DFT results

1. ordered Ge0.5Si0.5C in P3m1: GGA-PBE density 4.569 g/cm³, mean distance to the nearest neighbour 1.925 Å, lattice constant a 3.172 Å, lattice constant c 10.40 Å, mean distance from the Ge site to its 4 nearest neighbours 1.969 Å
2. ordered In0.5Ga0.5S in P-6m2: PBE+D3(BJ) density 4.347 g/cm³, mean distance to the nearest neighbour 2.441 Å, lattice constant a 3.729 Å, lattice constant c 15.78 Å, mean distance from the S site to its 3 nearest neighbours 2.441 Å
3. MgSnO2 (magnesium tin oxide) in P4mm: PBE+D3(BJ) density 4.251 g/cm³, mean distance to the nearest neighbour 2.055 Å, lattice constant a 3.865 Å, mean distance from the Mg site to its 4 nearest neighbours 2.001 Å
4. WReS4 in P-6m2: PBE+D3(BJ) density 8.043 g/cm³, mean distance to the nearest neighbour 2.403 Å, lattice constant a 3.146 Å, lattice constant c 12.00 Å, mean distance from the Re site to its 6 nearest neighbours 2.398 Å